Within PBE, TiV2Au5 (space group Ibam) is found to have a net magnetization of 0.00 μB per atom.
Sn2SbVO6 (space group Pmm2) (constrained to the Pb2SbVO6 lattice) was studied in SCAN, where its net magnetization equals 0.12 μB per atom.
Within HSE06, Ba2PVO6 (space group P4/mmm) is found to have a net magnetization of 0.20 μB per atom.
Within LDA, NiWO4 (space group Cmmm) (ferromagnetic order) is found to have a net magnetization of 0.22 μB per atom.